DFT results

Q: What does DFT-PBE give for Ir3RuRh6Ni2Al12 [Fmm2]?
A: The density of states within about 0.4 eV of the Fermi level is 0.334 states/eV per atom and the energy of mixing from Ru2Rh3NiAl6 and Ir2Rh3NiAl6 in the Pmmm structure is -8.610 meV/atom.

Q: What does SCAN give for cubic ordered Hf₀.₇₅Zr₀.₂₅N [No. 221]?
A: The density of states within about 0.4 eV of the Fermi level is 0.280 states/eV per atom.

Q: What does DFT-PBE give for monoclinic ordered Sn₀.₇₅Si₀.₂₅O₂ [No. 10]?
A: The volume is 11.4 Å³ per atom.

Q: What does SevenNet-0+D3(BJ) (machine-learned potential) give for α-AlLiO₂(11-20) [No. 166] (film 7.0 angstroms in thickness)?
A: The surface energy is 2.42 J/m².

Q: What does PET-OMat-S (machine-learned potential) give for Ni2SSe [P-6m2] (remark: without LO-TO splitting)?
A: The top optical phonon is 224 cm⁻¹.

Q: What does DFT-PBEsol give for orthorhombic ordered Hf₀.₅Ti₀.₅Si [No. 31]?
A: The volume is 15.7 Å³ per atom.

Task: estimate the DFT-PBEsol result for a silicon atom occupying an arsenic lattice site in ThCr2Si2-type Rh₂BaAs₂ (1/10 substitution).
Answer: density of states within about 0.4 eV of the Fermi level 0.608 states/eV per atom

Experiment gives undoped SiC (4H, P63mc) a band gap of 3.2 eV (298 K).
Task: estimate the PBE+D3(BJ) result for a phosphorus atom occupying a silicon lattice site (site 2 of 2) in 4H-SiC (1/16 substitution).
Answer: theoretical widest gap near the Fermi level 1.916 eV and theoretical gap between filled and empty levels 0.000 eV

Q: What does DFT (r2SCAN) give for an indium atom occupying a tin lattice site (site 2 of 2) in monoclinic intermetallic Ag₃Cu₃Sn₂ [No. 6] (25% In substitution) (remark: doubtful)?
A: The density of states within about 0.4 eV of the Fermi level is 0.229 states/eV per atom.

Q: What does BLYP give for the (100) surface of Ru5Si3 [Pbam] (5.2 Å film)?
A: The density of states within about 0.2 eV of the Fermi level is 0.973 states/eV per atom.

Task: estimate the DFT-PBE result for a neutral aluminum-on-cobalt antisite defect in cubic CoAl₂O₄ (cobalt aluminum oxide) [No. 227] (relative to the pure elements, supercell of 28 atoms) (remark: doubtful: it includes the strain energy of another functional's geometry).
Answer: defect formation energy -3.36 eV

Q: What does AM05 give for a two-dimensional crystal of hexagonal BN [No. 187] (4 layers thick) (remark: doubtful: it includes the strain energy of another functional's geometry)?
A: The cleavage energy is 0.07 J/m².